With r2SCAN+rVV10, we obtain for a polar o-phase (Pca21) HfO₂ (100) film with 6 layers of metal ions and vacuum on both sides (polar axis [001], bare (1×2) slab, 2 Nd on Hf sites and 1 oxygen vacancy per 51 Å², dopants in the 2nd cation layer) (remark: not checked against measurements; the doped film is only metastable) a mean effective coordination number of Nd of 6.1, a mean bond length of Nd of 2.364 Å, a mean Bader charge of Nd of 2.13 e, a shortest distance from Nd to Nd of 3.52 Å, a shortest distance from Nd to O vacancy of 1.99 Å and a mean change in the bond vectors far from the dopants of 0.02 Å.